Task: estimate the GAM result for Cs2Pb2O3 (#166).
Answer: elastic Debye temperature 156.2 K

Task: estimate the DFT (PBEsol) result for Cs3Au2I (#71).
Answer: elastic Debye temperature 83.39 K

Task: estimate the DFT (PBEsol) result for ZnSbInS4 (#74).
Answer: elastic Debye temperature 271.2 K

Q: What does PET-OMat-S (machine-learned potential) give for Zr2Pt (#71)?
A: The elastic Debye temperature is 266.6 K.

Task: estimate the PET-OMat-S+D3(BJ) (machine-learned potential) result for Cd4S3Te (#6).
Answer: elastic Debye temperature 184.8 K

Q: What does DFT (PBEsol) give for Na2LiInI4 (#139)?
A: The elastic Debye temperature is 148.1 K.

Task: estimate the r2SCAN meta-GGA result for LaScOTe2 (P4/nmm).
Answer: elastic Debye temperature 244.8 K

Q: What does DFT (PBEsol) give for PdSe2F (#20)?
A: The elastic Debye temperature is 180.3 K.